Calculated properties

cubic C₄Hf₁₂Mg₃N₁₂Y (space group Im3̄m, #229) by r²SCAN -> energy width ΔE of the transparent range above the lowest plasmon resonance 0.00 eV, width of the photon-energy interval showing hyperbolic behaviour 0.00 eV, chroma 29, L* value 42, redness (a*) 26, colour coordinate b* -13
tetragonal Al₅As₄Si (space group I4̄, #82) by r²SCAN -> energy width ΔE of the transparent range above the lowest plasmon resonance 0.00 eV, width of the photon-energy interval showing hyperbolic behaviour 0.00 eV, chroma 10, L* value 54, redness (a*) -1, colour coordinate b* -10
Ca6Ti3Ta5N14 (space group R-3m) by r²SCAN -> energy width ΔE of the transparent range above the lowest plasmon resonance 0.00 eV, width of the photon-energy interval showing hyperbolic behaviour 0.13 eV, chroma 8, L* value 53, redness (a*) -6, colour coordinate b* -6
cubic Ca₃O₈Sc₄ (space group P4₃32, #212) by r²SCAN -> energy width ΔE of the transparent range above the lowest plasmon resonance 3.36 eV, width of the photon-energy interval showing hyperbolic behaviour 0.00 eV, chroma 44, L* value 24, redness (a*) 44, colour coordinate b* 4
rhombohedral Ca₃O₄Y (space group R3̄m, #166) by r²SCAN -> energy width ΔE of the transparent range above the lowest plasmon resonance 2.84 eV, width of the photon-energy interval showing hyperbolic behaviour 0.95 eV, chroma 66, L* value 66, redness (a*) 18, colour coordinate b* 63
La2O2Te5 (space group Cmcm) by r²SCAN -> energy width ΔE of the transparent range above the lowest plasmon resonance 0.00 eV, width of the photon-energy interval showing hyperbolic behaviour 2.98 eV, chroma 6, L* value 86, redness (a*) -2, colour coordinate b* 6
perovskite CaH₃Ni by r²SCAN -> energy width ΔE of the transparent range above the lowest plasmon resonance 0.12 eV, width of the photon-energy interval showing hyperbolic behaviour 0.00 eV, chroma 17, L* value 44, redness (a*) 6, colour coordinate b* -16
RaNbO3 (space group Pm-3m) by r²SCAN -> energy width ΔE of the transparent range above the lowest plasmon resonance 2.51 eV, width of the photon-energy interval showing hyperbolic behaviour 0.00 eV, chroma 76, L* value 43, redness (a*) 70, colour coordinate b* 30
Cu5S2Cl3 (space group P3m1) by r²SCAN -> energy width ΔE of the transparent range above the lowest plasmon resonance 0.75 eV, width of the photon-energy interval showing hyperbolic behaviour 0.20 eV, chroma 6, L* value 30, redness (a*) -4, colour coordinate b* -4
tetragonal Bi₄Nd₄O₆Sr₂TeY₂ (space group I4/mmm, #139) by r²SCAN -> energy width ΔE of the transparent range above the lowest plasmon resonance 0.61 eV, width of the photon-energy interval showing hyperbolic behaviour 1.70 eV, chroma 38, L* value 49, redness (a*) 36, colour coordinate b* -11
tetragonal O₄S₅ScTh₄ (space group I4/mmm, #139) by r²SCAN -> energy width ΔE of the transparent range above the lowest plasmon resonance 1.85 eV, width of the photon-energy interval showing hyperbolic behaviour 0.30 eV, chroma 5, L* value 51, redness (a*) -1, colour coordinate b* -5
cubic LiPo₄Te₃ (space group Pm3̄m, #221) by r²SCAN -> energy width ΔE of the transparent range above the lowest plasmon resonance 0.22 eV, width of the photon-energy interval showing hyperbolic behaviour 0.00 eV, chroma 1, L* value 98, redness (a*) 0.00, colour coordinate b* 1
trigonal FKO₂Ta (space group P3₁21, #152) by r²SCAN -> energy width ΔE of the transparent range above the lowest plasmon resonance 2.93 eV, width of the photon-energy interval showing hyperbolic behaviour 0.00 eV, chroma 63, L* value 72, redness (a*) 4, colour coordinate b* 63
K4NaAlP2 (space group Ibam) by r²SCAN -> energy width ΔE of the transparent range above the lowest plasmon resonance 0.27 eV, width of the photon-energy interval showing hyperbolic behaviour 0.73 eV, chroma 3, L* value 43, redness (a*) 3, colour coordinate b* 0.0
monoclinic S₄Sc₃ (space group C2/m, #12) by r²SCAN -> energy width ΔE of the transparent range above the lowest plasmon resonance 1.23 eV, width of the photon-energy interval showing hyperbolic behaviour 0.02 eV, chroma 16, L* value 47, redness (a*) -1, colour coordinate b* -16
monoclinic Mg₃N₅TiW (space group Cm, #8) by r²SCAN -> energy width ΔE of the transparent range above the lowest plasmon resonance 0.00 eV, width of the photon-energy interval showing hyperbolic behaviour 1.13 eV, chroma 9, L* value 59, redness (a*) -2, colour coordinate b* -9